Computed values

HSE06 hybrid DFT predicts that trigonal lithium hafnium chloride (LiHf₂Cl₆) in P3̄1m (at 1 GPa) has a volume of 21.3 A^3/atom. WC predicts that tetragonal barium cadmium hydride (Ba₂CdH₆) in I4/mmm has a volume of 14.2 A^3/atom. MACE-MPA-0 (machine-learned potential) gives trigonal intermetallic Ni₃Pd₂Cu in P3̄m1 (at 3 GPa) a volume of 12.6 A^3/atom. r2SCAN meta-GGA gives hexagonal yttrium nickel germanide (Y₂NiGe₃) in P6/mmm (+3% biaxial strain in the (11-20) plane) a volume of 20.5 A^3/atom. rVV10 gives C2H4Sb4 in P21/c (+2% biaxial strain in the (010) plane) a volume of 18.9 A^3/atom. r2SCAN meta-GGA gives trigonal BaBiPO₆ in P312 a volume of 14.6 A^3/atom. DFT (PBEsol) predicts that rhombohedral indium sodium sulfide (InNaS) in R3̄m has a volume of 26.9 A^3/atom. DFT-LDA predicts that monoclinic GeH₃BCl₅AsSi in P2₁/m (at 1 GPa) has a volume of 20.5 A^3/atom. WC predicts that Co2Pt in Cmcm (spins parallel) has a volume of 12.2 A^3/atom. r2SCAN meta-GGA gives orthorhombic strontium nickel oxide (Sr₃Ni₂O₅) in Cmmm a volume of 13.6 A^3/atom. r2SCAN meta-GGA gives monoclinic scandium manganese gallium carbide (Sc₂Mn₂Ga₂C) in C2/m (at 5 GPa) a volume of 14.0 A^3/atom. PET-OMat-S (machine-learned potential) predicts that orthorhombic intermetallic PtCo₅Al₆ in Cmmm (at 8 GPa) has a volume of 11.7 A^3/atom.